Computed values

Compound & Symmetry & System & Functional & Remark & Result \\
\hline
Mo((CH3)3CN)2Cl2 adsorbed on Mo(110) precovered with 9.1 CO per nm² & - & 1.75 nm² surface supercell & rev-vdW-DF2 & this method missed its lab check on clean surfaces; the surface itself rearranges; the layer rearranges into a higher form than its reference, and a lower one may exist; it may split as it lands; a ligand has nearly left the adsorbed molecule; an adsorbed state may be short-lived & adsorption energy penalty vs. the clean surface (positive = weaker binding) 3.06 eV \\
SnS$_2$-supported SnSSe layer (S-Sn-Se upward) in AbC CaB registry & - & stacking sequence read from the bottom up, capital letters denote anions, lattice-matched by strain & r2SCAN+rVV10 & not checked against measurements & stacking energy relative to AbC AbC 78.04 meV per unit cell; interlayer distance between facing atomic planes 3.766 Å; electrostatic potential step Δφ across the slab (vacuum above minus below) 299.6 mV \\
a-Y$_2$Si$_2$O$_7$ & - & reaction Y-O + NH3 → Y-NH2 + H-O of one molecule with one Y-O bond, minimum over the sampled bonds of this type & r2SCAN on r2SCAN+rVV10 geometries & barely checked against measurements; a learned potential made the glass; probably about 0.2 eV too low, to judge by coupled cluster on molecules; the search is unsure in glasses with a metal; the attacked bond doesn't fully break & energy of the activated complex relative to the free gas and the bare glass 0.21 eV \\
orthorhombic Pca2₁ ZrO$_2$ & - & pinned to the (011) surface mesh of the polar phase at +3% biaxial strain, own lowest-energy film orientation & PBEsol & not checked against measurements & short lattice constant of the pseudocubic cell 5.062 Å; intermediate edge length of the pseudocubic cell 5.099 Å; longest pseudocubic lattice parameter 5.415 Å \\
zircon-type ZrSiO$_4$ & - & O-site F neighboring a Si vacancy defect (FO–VSi), charge 0, spin 1/2, about Cs symmetry, nucleus: O with 1 O at 1.31 Å and 2 Zr at 2.17 to 2.84 Å, with the most spin, mean of 2 alike & HSE06 & - & p-orbital spin population in the atom's PAW sphere 0.412 electrons \\
ZrCl$_4$ adsorbate on Si(111) with a complete Si–F termination layer & - & coverage 0.87 per nm², reacted: split into ZrFCl3 (with F from the surface, on F) and Cl (on Si), 1 Zr-Cl bond opened & r2SCAN+rVV10 & not checked against measurements; an idealized termination; other products may be lower & adsorption energy with surface reaction, referenced to the gas-phase molecule (exothermic negative) -0.50 eV \\
the aqueous cleavage of the Si-O bond of Si(NH2)3-OSiH3 (a cluster model of silicon oxynitride) by H2F3⁻ & - & 3 further explicit waters, etchant at 1 mol/L, associative path & ωB97M-V/C-PCM//B3LYP-D4 & this method missed its lab check & reactant-complex free energy at 25 °C, referenced to the free reactants 17.8 kJ/mol; ΔG at 25 °C from the separated reactants to the first transition state (Si–F bond formation with hydrogen transfer) 41.4 kJ/mol; free-energy difference at 25 °C (first intermediate, an adduct, minus separated reactants) -27.9 kJ/mol; G$_{rel}$ of the 2nd TS (2 H transfers, T = 25 °C, zero at isolated reactants) -0.9 kJ/mol; free energy of intermediate 2 (an adduct) with respect to the isolated reactants at 25 °C -27.8 kJ/mol; ΔG(TS3) vs. separated reactants (Si–O formation, H transfer, 25 °C) 13.6 kJ/mol \\
AlGa$_7$As$_8$ & #216 & Al-site Ni (NiAl), ordered alloy, under the most favorable growth conditions for the defect, Δμ_Ni = -0.36 eV and Δμ_Al = -1.02 eV relative to the elemental phases & r2SCAN with HSE06 band edges & the defect may not keep this charge in a larger cell; not checked against measurements & defect formation energy of the +1 charge state for E$_F$ at the valence band edge 1.44 eV; defect formation energy of the -3 charge state for E$_F$ at the valence band edge 5.11 eV \\
amorphous phase of In-Ga-Zn-O with 5:1:3 cation stoichiometry & - & O atom (bonded to 2 In and 1 Ga; 3.08 Å from the defect) at an O vacancy holding one H (charge +1; as H on metal; the missing O was bonded to 2 In and 2 Zn; nearest metals Zn at 1.9 Å, Zn at 2.0 Å, In at 2.2 Å, In at 2.4 Å and Ga at 3.3 Å) & HSE06 on r2SCAN geometries & such values missed their lab check; a learned potential made the glass & ¹⁷O quadrupolar coupling constant C_Q 3.31 MHz \\
an O vacancy near the interface of HfO2/SiO2 on Si(110) & - & 1.9 Å into the amorphous SiO2 from interface 1, the upper (110) face of Si against SiO2, at a site bonded to 2 Si & HISS & one site in one model; a nearby site is lower; a lower state of another sort isn't counted; the defect moves or rebonds away from this site; not converged with the cell's size; the same calculation in HSE06 missed its lab check & Hubbard U of the defect level, U_eff, with q = +1 as the middle charge state -1.29 eV \\
ferroelectric NbLiO$_3$ & - & Nb-site Cd (CdNb) & r2SCAN & the spin is unsure & m$_{loc}$(Cd), q = +2, PAW-sphere projection 0.04 μB \\
zinc-blende ZnS & - & Zn-site Pb (PbZn), M$_{tot}$ = 0 μ_B at q = +2, M$_{tot}$ = 1 μ_B at q = +1 & HSE06 & such energies were too low in their lab check & vertical emission energy for radiative electron capture at charge state +2 2.12 eV; vertical excitation energy from the defect level to the CBM, initial charge state +1 3.24 eV; vertical emission energy for recombination of a valence band hole with the defect in charge state +1 0.14 eV; vertical optical transition energy for hole ionization at q = +2 1.26 eV \\
surface reaction H$_2$(a) → 2 H(a) on ruthenium (0001) precovered with 3.1 Me-amd per square nanometre & - & 1.59 nm² cell, Me-amd: N,N'-dimethylacetamidinate & harmonic transition-state theory on optB88-vdW//rev-vdW-DF2 & the same calculation in rev-vdW-DF2 missed its lab check on clean surfaces' barriers; no saddle was found on the path & 300 °C reverse rate constant per site at unit coverages, log10(k/s⁻¹) 6.4; log10(s$_r$) at 300 °C, with s$_r$ the reactive sticking coefficient without blocking by the layer -0.2 \\
NH$_2$-functionalized α-cristobalite SiO$_2$(101) (4.9 groups/nm²) & - & Hf atom (bonded to 4 Cl, and to N and O of the surface) of intact adsorbed HfCl4, coverage = 0.61/nm2 & HSE06 ΔSCF on r2SCAN+rVV10 geometries & its lab check passed, but had no case like this; one of several forms of this termination; the surface is metastable, as it has a lower form; its calibration, in a metal, may not carry over; less sure for a transition metal in a compound & Hf 4f7/2 core-level binding energy (CLBE, from the surface's pre-adsorption vacuum level, aligned to one measured peak) 21.86 eV \\
gas-phase ligand exchange Ir(EtCp)(CO)2 + AlCl3 → IrCl(CO)2 + Al(EtCp)Cl2 & - & - & ωB97M-V//ωB97X-D3(BJ) & - & Eckart-barrier tunneling enhancement factor at the highest saddle point at 100 °C 1; Eckart-barrier tunneling enhancement factor at the highest saddle point at 200 °C 1; Eckart-barrier tunneling enhancement factor at the highest saddle point at 300 °C 1; Eckart-barrier tunneling enhancement factor at the highest saddle point at 400 °C 1 \\
amorphous HfO2 on amorphous SiO2 & - & Si atom (bonded to 3 O at 1.67 to 1.71 Å; 2.2 Å from the defect's centre; 0.9 Å into the amorphous SiO2 from the interface) at an O vacancy with added 2 H (charge -2; 1.1 Å into the amorphous HfO2 from the interface) in a stack & HSE06 ΔSCF & atoms' shifts narrowly missed their lab check; one small model of the interface; the frozen core made Si's shifts 12% too large in test molecules & silicon 2p binding energy minus its average over the interior of the amorphous SiO$_2$ lacking the defect -2.28 eV \\
CuH(acac)(NH$_2$) formation from Cu(acac) and NH$_3$ via gas-phase oxidative addition & - & acac: acetylacetonate & ωB97M-V//ωB97X-D3(BJ) & - & Eckart transmission coefficient κ at 100 °C (highest TS, triplet pathway) 6.4; Eckart transmission coefficient κ at 200 °C (highest TS, triplet pathway) 3; Eckart transmission coefficient κ at 300 °C (highest TS, triplet pathway) 2.1; Eckart transmission coefficient κ at 400 °C (highest TS, triplet pathway) 1.7 \\
bare tetragonal SrTiO3(001), TiO2-ended & - & ordered monolayer of the phosphonic acid C12H27O3P (R-PO(OH)2 → RPO3H* + H*, R = dodecyl, H* on a surface anion), 4.95 molecules per nm², 3 per cell & r2SCAN+rVV10 on rev-vdW-DF2 geometries & this kind of calculation missed its lab check; such changes were mostly too negative; a proton has passed between the heads, so the equation gives their average form & work function shift relative to the uncoated surface, from the vacuum potential step in the absence of band bending -0.65 eV \\
amorphous InGaO_x (In/Ga = 1/5) & - & Ga atom (bonded to 4 O at 1.87 to 1.90 Å), quenched structure 4, no defects & r2SCAN with semicore states & such values missed their lab check; a learned potential made the glass & quadrupole interaction constant C_Q of the ⁷¹Ga nucleus -18.9 MHz \\
dangling bond on a germanium atom with two Ge and one O nearest neighbors, in the vicinity of the HfO$_2$/Ge(001) interface & - & 0.4 Å into the Ge from interface 2, the lower (001) face of Ge against HfO2, total charge 0, reaction: among the atoms of Ge• + HF, a step that breaks Ge-O, O-Hf, O-Hf, O-Hf, Hf-O, Hf-O, Hf-O, O-Hf, O-Hf, O-Hf, O-H and Hf-F and forms Ge-F and Ge-H & r2SCAN+rVV10 & one path at one site in one model; the start was held apart, and is no minimum; may include a change elsewhere in the stack; the path dips below its start; not checked against measurements & initial-state energy relative to the isolated neutral dangling bond and gas-phase HF -0.98 eV \\
bixbyite In$_2$O$_3$ & #206 & In-site Re (ReIn), 6-coordinate In site, mean In–O bond length 2.19 Å, spin-only moments 0 μB (charge +4) and 1 μB (charge +3) & r2SCAN & this method missed its lab check & ε(+3/+4) − E$_v$ 0.16 eV; E$_c$ − ε(+3/+4) 1.51 eV \\
wurtzite GaN & #186 & Ga-site Mg neighboring Ga-site Mn (MgGa–MnGa), charge -1, Cs symmetry, local vibrational mode: the 3rd highest of 4, in a phonon gap & HSE06 at r2SCAN's lattice & its lab check passed, but had no case like this & harmonic wavenumber 364 cm-1 \\
Na-doped CdTe (F-43m, 9.0×10²⁰ cm⁻³, 6.25% of Cd sites substituted) & - & ordered doping with neutral centers, lattice parameters constrained to undoped r2SCAN+rVV10 values, excluding spin-orbit coupling & HSE06 on r2SCAN geometries & not checked against measurements & dopant-induced VB edge shift (host-core reference) 0.073 eV; spectral weight P$_{Km}$(k) of the valence band edge state 97 %; Na contribution to the valence band maximum 0.1 %; host-core-aligned shift of the conduction band minimum (CBM) with doping 0.186 eV; unfolded spectral weight of the conduction band minimum 94 %; Na character at the bottom of the conduction band 0.5 % \\
Janus monolayer NbOClI of NbOI$_2$ type with Cl on top and I on the bottom & - & geometry optimization started from a polar phase & PBEsol with spin-orbit coupling & not checked against measurements & valence band maximum relative to the vacuum above (at 0.25 of the way from X to S) -6.023 eV; E$_{CBM}$(Γ) − E$_{vac}$ (top side) -5.333 eV \\